Simulation summary

With r2SCAN+rVV10, we obtain for triclinic Bi2 O1 Ta2 in P-1 a formation enthalpy of -0.82 eV atom⁻¹.

With r²SCAN, we obtain for triclinic Ba1 Co4 N2 in P1 a formation enthalpy of -0.12 eV atom⁻¹.

With r2SCAN+U, we obtain for monoclinic In2 Ni1 O6 Sn1 in P21/c a formation enthalpy of -1.74 eV atom⁻¹.

Calculations on tetragonal Au4 La2 O2 Ti1 in I4/mmm with r²SCAN yield a formation enthalpy of -1.69 eV atom⁻¹.